CsRbSnSe3 (space group C2/m) by r2SCAN+rVV10 -> calculated least direct gap 2.19 eV, calculated band gap with spin-orbit coupling 2.09 eV
TeSe3O (space group P1) by DFT-HSE06 -> calculated least direct gap 2.11 eV, calculated band gap with spin-orbit coupling 1.71 eV, calculated least direct gap with spin-orbit coupling 1.99 eV
C14H12N2S4 (space group P21/c) by DFT-HSE06 -> calculated least direct gap 4.14 eV, calculated band gap with spin-orbit coupling 4.14 eV
Ag(C4H4N2)(NO2) (space group C2/c) by DFT-HSE06 -> calculated least direct gap 2.89 eV, calculated band gap with spin-orbit coupling 2.88 eV
K3AcSb2O6 (space group P-3m1) by DFT-HSE06 -> calculated least direct gap 4.44 eV, calculated band gap with spin-orbit coupling 4.06 eV, calculated least direct gap with spin-orbit coupling 4.35 eV
BiCuIn4Se8 (space group R3m) by DFT-HSE06 -> calculated least direct gap 0.61 eV, calculated band gap with spin-orbit coupling 0.10 eV, calculated least direct gap with spin-orbit coupling 0.56 eV
LiBiOS (space group Pca21) by DFT-HSE06 -> calculated least direct gap 1.41 eV, calculated band gap with spin-orbit coupling 0.78 eV, calculated least direct gap with spin-orbit coupling 0.81 eV
AgInS2 (space group R-3m) by DFT-HSE06 -> calculated least direct gap 0.91 eV, calculated band gap with spin-orbit coupling 0.91 eV [experiment: AgInS2 (chalcopyrite, I-42d): band gap 1.87 eV (300 K), band gap 1.9 eV]